DFT results

At the rev-vdW-DF2 level, subsurface interstitial F under the Si-terminated hexagonal MoSi2(10-11) surface (1.4 F atoms/nm², most stable site 2.15 to 4.3 Å deep) (remark: metastable, as a structure with a displaced host atom lies lower) shows a height of F relative to the top atomic plane of the clean surface of -3.38 Å, a distance from the fluorine atom to its nearest silicon neighbor of 1.80 Å, a distance from the fluorine atom to its nearest molybdenum neighbor of 2.08 Å and a F Bader charge of -0.98 e.